When Pd substituting for Cu in Cu2MnSiSe4 (Pmn21) (1 in 8) is calculated with rVV10+U, the net spin moment of the cell is 19 μB and the largest spin moment on one atom is 4.521 μB.

We ran r²SCAN+D3(BJ)-ATM on Au substituting for Si in SiC2N4 (Pn-3m) (1 in 8) and found that its net spin moment of the cell is 3 μB and its largest spin moment on one atom is 0.772 μB.

When a neutral N interstitial in ScInN2 (C2/c) (32-atom cell) is calculated with DFT-LDA, the net spin moment of the cell is 1 μB and the largest spin moment on one atom is 0.295 μB.

We ran DFT (PBEsol) on a neutral P vacancy (V_P) (site 1 of 6) in In2GaAl3P6 (P3m1) (periodic cell with 36 atoms) (remark: doubtful) and found that its net spin moment of the cell is 0.250 μB and its largest spin moment on one atom is 0.029 μB.

When a neutral Cu vacancy (V_Cu) in KCuTe (P-6m2) (periodic cell with 24 atoms) is calculated with r2SCAN meta-GGA (remark: doubtful), the net spin moment of the cell is 0.168 μB and the largest spin moment on one atom is 0.019 μB.

We ran r²SCAN+D3(BJ) on Ta at the W position (Ta_W) (5-fold site) in triclinic La2W2O9 (1 of 4 replaced) and found that its net spin moment of the cell is 1 μB and its largest spin moment on one atom is 0.472 μB.

When a neutral Ne interstitial in CaInVF6 (P312) (27-atom cell) is calculated with r2SCAN meta-GGA, the net spin moment of the cell is 6 μB and the largest spin moment on one atom is 1.628 μB.

We ran DFT (PBEsol) on In substituting for Co in TaCo2 (Fd-3m) (1 in 16) (remark: doubtful) and found that its net spin moment of the cell is 0.307 μB.

When Cu at the Ni position (Cu_Ni) in MnPdNiAu (I-4m2) (1 of 8 replaced) is calculated with r2SCAN meta-GGA (remark: doubtful: a reported test of magnetic order or of stability may not show what is said of it), the net spin moment of the cell is 0.385 μB.

We ran DFT (PBEsol) on Hf at the Cd position (Hf_Cd) in zinc-blende CdTe (1 of 16 replaced) (remark: doubtful: the moment doesn't fit the electron count, so bands are partly filled on this k-mesh) and found that its net spin moment of the cell is 1.75 μB and its largest spin moment on one atom is 0.616 μB.

When Al at the Ge position (Al_Ge) in Ag2FeGeSe4 (Pm) (1 of 4 replaced) is calculated with DFT-LDA (remark: doubtful), the net spin moment of the cell is 0.031 μB and the largest spin moment on one atom is 3.365 μB.

We ran DFT-LDA on Hg substituting for Ag in Sr2AgO2Br (R-3m) (1 in 4) and found that its net spin moment of the cell is 0.993 μB and its largest spin moment on one atom is 0.219 μB.

We ran r2SCAN meta-GGA on Nb substituting for Ga in alpha-Ga2O3 (R-3c) (1 in 16) and found that its net spin moment of the cell is 1.926 μB.

We ran DFT (PBEsol) on Li at the Si position (Li_Si) (site 4 of 8) in 24R-SiC (R3m) (Li doping level: 3.12%) and found that its net spin moment of the cell is 1 μB and its largest spin moment on one atom is 0.144 μB.

When Ca at the Na position (Ca_Na) (site 1 of 2) in Na3TaS4 (I-42m) (1 of 15 replaced) is calculated with DFT (PBEsol) (remark: doubtful: the moment doesn't fit the electron count, so bands are partly filled on this k-mesh), the net spin moment of the cell is 0.590 μB and the largest spin moment on one atom is 0.066 μB.

We ran DSH on Sb at the Se position (Sb_Se) (site 2 of 3) in ordered In0.25Ga0.75Te0.25Se0.75 (P3m1) (1 of 12 replaced) (remark: doubtful) and found that its net spin moment of the cell is 0.500 μB and its largest spin moment on one atom is 0.184 μB.

When Cr at the Pt position (Cr_Pt) in CuPtF6 (P-1) (1 of 6 replaced) is calculated with r²SCAN+rVV10, the net spin moment of the cell is 8 μB and the largest spin moment on one atom is 1.741 μB.

When Te substituting for As in Rb2NaAs (P63/mmc) (1 in 8) is calculated with DD-RSH-CAM, the net spin moment of the cell is 1 μB and the largest spin moment on one atom is 0.010 μB.

We ran DFT (PBEsol) on Pd at the In position (Pd_In) in epsilon-In2S3 (1 of 12 replaced) (remark: doubtful: the moment doesn't fit the electron count, so bands are partly filled on this k-mesh) and found that its net spin moment of the cell is 0.877 μB and its largest spin moment on one atom is 0.288 μB.

We ran DFT (PBEsol) on N substituting for O (5-fold site) in Sr2CrNbO6 (C2/m) (1 in 18) (remark: not the ground state) and found that its net spin moment of the cell is 8 μB and its largest spin moment on one atom is 2.188 μB.

We ran DFT-LDA on Ga at the Zn position (Ga_Zn) in ZnCN2 (I-42d) (1 of 12 replaced) and found that its net spin moment of the cell is 1 μB and its largest spin moment on one atom is 0.573 μB.

We ran mBEEF on a neutral As vacancy (next to 2 B and 2 Ga) in Ga3B2As5 (Imm2) (50-atom cell) and found that its net spin moment of the cell is 1 μB and its largest spin moment on one atom is 0.233 μB.

We ran r2SCAN meta-GGA on Cd substituting for Al (site 2 of 2) in Al2B4N5As (R3) (1 in 8) and found that its net spin moment of the cell is 1 μB and its largest spin moment on one atom is 0.119 μB.

When neutral interstitial Cl (Cl_i) in WCl4 (C2/m) (periodic cell with 40 atoms) is calculated with r²SCAN+rVV10, the net spin moment of the cell is 1 μB and the largest spin moment on one atom is 0.276 μB.

When N substituting for S (site 3 of 4) in LiMoS2 (P-1) (1 in 24) is calculated with BEEF-vdW, the net spin moment of the cell is 1 μB and the largest spin moment on one atom is 0.781 μB.

When a neutral Te-on-Cd antisite (next to 2 Se and 2 Te) in Cd2Hg2SeTe3 (Amm2) (32-atom cell) is calculated with DFT (PBEsol), the net spin moment of the cell is 1.926 μB and the largest spin moment on one atom is 0.605 μB.

When Cr at the Sc position (Cr_Sc) in 2H-ScCuO2 (P63/mmc) (Cr doping level: 12.5%) is calculated with DFT (PBEsol), the net spin moment of the cell is 3 μB and the largest spin moment on one atom is 2.787 μB.

When a neutral W vacancy (Vac_W) (site 1 of 2) in VW2TaS8 (P3m1) (periodic cell with 36 atoms) is calculated with r²SCAN+D3(BJ) (remark: doubtful), the net spin moment of the cell is 4.158 μB.

When a neutral In-on-Pt antisite (next to 6 Ce and 3 In) in CePtIn (P-62m) (27-atom cell) is calculated with DFT-LDA, the net spin moment of the cell is 1.6 μB and the largest spin moment on one atom is 0.233 μB.

When a neutral K vacancy in KNaS (P4/nmm) (24-atom cell) is calculated with mTASK, the net spin moment of the cell is 1 μB and the largest spin moment on one atom is 0.095 μB.

When Sb at the S position (Sb_S) in LiAgAl2S4 (I-4) (1 of 16 replaced) is calculated with r²SCAN+D3(BJ)-ATM, the net spin moment of the cell is 1 μB and the largest spin moment on one atom is 0.291 μB.

We ran HSE06 hybrid DFT on a neutral N vacancy (V_N) (site 3 of 6) in ScIn3Ga2N6 (P3m1) (periodic cell with 36 atoms) (remark: doubtful) and found that its net spin moment of the cell is 1 μB.